amorphous Si2N2O surface terminated with 1.7 NH2, 3.4 OH and 3.4 NH groups per nm², reaction O-H* + Si2H6 → O-SiH2(SiH3)* + H2, supercell area of 1.18 nm²; r2SCAN+rVV10 (remark: this method missed its lab check on barriers; its edge-sharing tetrahedra may be unusually reactive; one patch of a glass that a learned potential made; the slab has a lower form); activation barrier (from the adsorbed state) 1.44 eV; transition-state energy (relative to the separated reactants) 0.97 eV
layered hexagonal phase of Al0.67Sc0.33N with a boron cation fraction of 16.7%, constrained to stay flat, no applied stress, one SQS realization with cell contents Al24Sc16B8N48; HSE06 on r2SCAN+rVV10 geometries (remark: this method missed its lab check); theoretical band gap (counting any defect levels) 2.38 eV
β-phase Si3N4(0001) with surface group densities of 6.0 nm⁻² (NH2) and 6.0 nm⁻² (NH), reaction N-Zr(NMe2)3* + NH3 → N-Zr(NH2)(NMe2)2* + HNMe2 (co-reactant's ligand exchange; following N-H* + Zr(NMe2)4 → N-Zr(NMe2)3* + HNMe2; the grafted Zr is bonded to one NH and one NH2 of the surface), surface supercell of 1.50 nm²; r2SCAN+rVV10; length of the new Zr-N bond in the product 2.05 Å; length of the new H-N bond in the product 1.02 Å
the gas-phase reaction AuMe(PF3) → AuMe + PF3; a collision-limit estimate on PBE0-D3(BJ) (remark: not checked against measurements); log10 of an upper bound on the high-pressure rate constant in s⁻¹ (200 °C) 1.6; log10 of an upper bound on the high-pressure rate constant in s⁻¹ (300 °C) 4.4; log10 of an upper bound on the high-pressure rate constant in s⁻¹ (400 °C) 6.4
cubic C (No. 227), niobium at a substitutional site, atoms exchanged with reservoirs of the pure elements; rev-vdW-DF2 with HSE06 band edges (remark: not converged with the cell's size; not checked against measurements); formation energy with Fermi level in mid gap 13.54 eV; most stable charge with Fermi level in mid gap 0.00 e
hexagonal BN, sodium substituting for boron; r2SCAN+rVV10 with HSE06 band edges; highest stable charge 0.00 e; lowest stable charge -2 e
one Rh atom on free-standing monolayer 1H-WS2 with two neighbouring empty S columns; HSE06+rVV10 on r2SCAN+rVV10 geometries (remark: the same calculation in r2SCAN+rVV10 missed its lab check); binding energy (at its deepest site, against the free atom, positive if bound) 4.65 eV; energy relative to the free atom (at the transition state for passing through) -2.39 eV; energy relative to an adatom on the pristine sheet (at its deepest site) -2.26 eV; energy relative to an adatom on the pristine sheet (at the transition state for passing through) 0.00 eV
amorphous In-Ga mixed oxide with a molar In-to-Ga ratio of 3:1, O atom (bonded to 2 In and 1 Ga; 2.12 Å from the defect) at interstitial H (charge +1; as a hydroxyl; nearest metals Ga at 2.5 Å, In at 2.7 Å, Ga at 2.9 Å, Ga at 3.2 Å and In at 3.2 Å); LAK on r2SCAN geometries (remark: such values missed their lab check; a learned potential made the glass); quadrupole coupling C_Q of ¹⁷O 3.64 MHz
gaseous PtMe2(cod), name: (1,5-cyclooctadiene)dimethylplatinum; ωB97M-V//ωB97X-D3(BJ) (remark: more diffuse functions might bind the anion more; the ion is at best metastable); C 2p share of the extra electron's orbital in the relaxed anion 60 %; Pt 5d share of the extra electron's orbital in the relaxed anion 16 %; H 1s share of the extra electron's orbital in the relaxed anion 9 %; share of the extra electron's orbital in the relaxed anion that lies outside the free atoms' occupied shells 12 %; root-mean-square radius of the extra electron's orbital in the relaxed anion 2.4 Å
amorphous phase of In-Ga-Zn-O with 1:1:4 cation stoichiometry, Zn atom (bonded to 4 O; 3.26 Å from the defect) at an O vacancy (charge +2; the missing O was bonded to 1 In, 1 Ga and 1 Zn; nearest metals Ga at 1.9 Å, In at 2.1 Å, Zn at 2.3 Å, Zn at 3.2 Å and Zn at 3.3 Å); HSE06 on r2SCAN geometries (remark: such values missed their lab check; a learned potential made the glass; includes a lasting rearrangement of the glass; the sign means little, as η is near 1); quadrupole coupling C_Q of ⁶⁷Zn 11.1 MHz
CH3CCHC adsorbed on Co/Si-terminated CoSi(100); rev-vdW-DF2; shortest bond from adsorbate C to surface Co 1.93 Å; shortest bond from adsorbate C to surface Si 1.90 Å; longest C-C bond length within the adsorbate 1.50 Å; C-H bond length within the adsorbate 1.10 Å
amorphous InGaZnO4 (cooled at 270 K/ps), In atom (bonded to 5 O; 2.90 Å from the defect) at interstitial H (charge +1; as a hydroxyl; nearest metals Zn at 2.3 Å, In at 2.5 Å, Zn at 2.8 Å, In at 2.9 Å and Zn at 3.1 Å); r²SCAN (remark: such values missed their lab check, which had only other elements; a learned potential made the glass); quadrupole coupling C_Q of ¹¹⁵In -221 MHz; field-gradient asymmetry η 0.30